Simulation summary

* Cs2CuVTe3S in P-1, temperature: 300: Boltzmann equation in the hybrid HSE06 average phonon broadening relative to mode frequency at 300 K from the BTE with the HSE06 hybrid functional 9.11 %
* rhombohedral ordered Mg0.5Hg0.5Te in R3m, #160: HSE06 calculated band-gap energy 1.0 eV
* NbV3O10 in I4/mmm: r2SCAN+rVV10 mean atomic volume 12 Å³ per atom
* orthorhombic barium cadmium antimonide BaCd2Sb2 in Pnma, #62, temperature: 300: r²SCAN largest principal value of the r2SCAN BTE lattice thermal conductivity tensor at 300 K 0.94 W/m-K, average LTC at 300 K excluding isotope scattering, from r2SCAN Boltzmann transport calculations 0.64 W/m-K, Γ_4ph/Γ_total of heat-carrying phonons at 300 K (r2SCAN, BTE) 12.5 %, κ-weighted median phonon MFP (r2SCAN, BTE, 300 K) 7.6 nm, aa component of the lattice thermal conductivity tensor at 300 K (BTE with r2SCAN force constants) 0.45 W/m-K, BTE-calculated b-direction phonon thermal conductivity κph at 300 K in r2SCAN 0.94 W/m-K
* cubic lutetium nickel oxide LuNi2O4 in Fd-3m, #227: r²SCAN minimum plasma energy over polarizations 1.64 eV, intermediate principal plasma energy normalized to the largest 1, flat-surface solar absorptance 75 %, daylight transmittance at a film thickness of 10 nm 79 %, −ε1/ε2 at 633 nm 0.00, 633 nm reflectivity 15 %
* rhombohedral Fe3Ni intermetallic in R-3m, #166, (41-50) slab: r²SCAN E_surf 2.6 J m-2
* tetragonal Sc4Se3Si in I4/mmm, #139: phonons alone in r2SCAN, at 300 K 300 K mean free path of conduction electrons 7.6 nm, r2SCAN electron-phonon resistivity at 300 K, SOC-corrected where applicable 23.32 μΩ·cm
* triclinic silver gold gallium telluride Ag3AuGa4Te8 in P1, #1, temperature: 300: r2SCAN+rVV10 largest principal value of the r2SCAN BTE lattice thermal conductivity tensor at 300 K 0.47 W/m-K, average LTC at 300 K excluding isotope scattering, from r2SCAN Boltzmann transport calculations 0.44 W/m-K, Γ_4ph/Γ_total of heat-carrying phonons at 300 K (r2SCAN, BTE) 27.4 %, κ-weighted median phonon MFP (r2SCAN, BTE, 300 K) 5.2 nm, aa component of the lattice thermal conductivity tensor at 300 K (BTE with r2SCAN force constants) 0.45 W/m-K, BTE-calculated b-direction phonon thermal conductivity κph at 300 K in r2SCAN 0.39 W/m-K
* orthorhombic vanadium oxide VO in Cmcm, #63: r2SCAN+U calculated band-gap energy 2.5 eV
* monoclinic silver manganese oxide Ag2MnO3 in C2/m, #12: r²SCAN formation energy from the elements -1.1 eV atom⁻¹
* hexagonal BaAu6In4 intermetallic in P-6, #174: r²SCAN mean atomic volume 22 Å³ per atom
* tetragonal zirconium nitride Zr6N5 in P4/mmm, #123: anisotropic Eliashberg theory in r2SCAN r2SCAN superconducting critical temperature from the anisotropic Eliashberg equations 22.0 K